AcZn2VN4 [I-42m], (100) surface, 13.4 Å film by r2SCAN → γ_surf 1.40 J m-2
CaRhSi (100) [P4/nmm], film 4.1 angstroms in thickness by LDA (remark: doubtful: it includes the strain energy of another functional's geometry) → γ_surf 1.41 J m-2